Simulation summary

According to HSE06, Ag16Ge8Mg7PbSe32 in P-4 has a calculated bandgap of 1.2 eV. According to r2SCAN, PaZrC2 in R-3m has a calculated bandgap of 0.0 eV. According to HSE06, Li17GdTa18CO35 in Cm has a calculated bandgap of 2.3 eV. According to HSEsol, InMg11S4Se8 in P1 has a calculated bandgap of 1.2 eV.